DFT results

amorphous oxide of Ga and Zn in the atomic ratio 5:1, Ga atom (with a share of the trapped electrons; neighbours O at 1.84, 1.92 and 1.95 Å; nearest metal Ga at 2.47 Å; 1.65 Å from the defect) at an O vacancy with one H 2.8 Å away (charge -1; as H on metal; the missing O was bonded to 3 Ga; the metals nearest to the vacant site are Ga at 1.5 Å, Ga at 1.6 Å, Ga at 2.3 Å, Ga at 2.9 Å and Ga at 3.1 Å) by HSE06 ΔSCF on r²SCAN geometries (remark: not checked against measurements; a learned potential made the glass; metals trap two of the electrons; without the cell's charged background, about 0.2 eV higher per unit of positive charge) => Ga 2p core-level shift (CLS) from the mean Ga binding energy in the pristine film -0.90 eV
water attack on the SiN_x model cluster SiF3-NHSi(OH)3 in the aqueous phase with rupture of the Si–N bond, +3 explicit H2O, pure H2O, associative by PBE0-D3(BJ)/SMD//B3LYP-D4 (remark: this method missed its lab check; ωB97M-V's Si-N barriers are far below those from measured etch rates) => largest free energy barrier at 25 °C measured from the reactants or any preceding minimum 16.7 kJ/mol, per-bond log10 TST rate (rate in s⁻¹) in water alone at T = 25 °C 9.9
molybdenite (molybdenum(IV) sulfide) (P6_3/mmc), Ti_Mo–H_i, 2H polytype, at the measured lattice, charge -1, atom: S with 1 H at 1.36 Å, 2 Mo at 2.38 Å and 1 Ti at 2.39 Å, 1.4 Å from the defect by r²SCAN => S Bader charge q (ground state) -0.51 e, Δq_Bader(S) relative to the pristine bulk 0.11 e
amorphous oxide of In and Zn in the atomic ratio 1:2, In atom (neighbours O at 2.08, 2.14, 2.15 and 2.18 Å; H at 1.87 Å; nearest metal In at 3.10 Å; 1.87 Å from the defect) at an O vacancy holding two H (charge 0; as two H on metals; the missing O was bonded to 2 In and 2 Zn; nearest metals In at 2.1 Å, Zn at 2.2 Å, Zn at 2.4 Å, In at 2.8 Å and Zn at 3.0 Å) by HSE06 on r²SCAN geometries (remark: such values missed their lab check, which had only other elements; a learned potential made the glass; includes a lasting rearrangement of the glass) => ¹¹⁵In nuclear quadrupole coupling constant (C_Q) 277 MHz, EFG asymmetry parameter η 0.21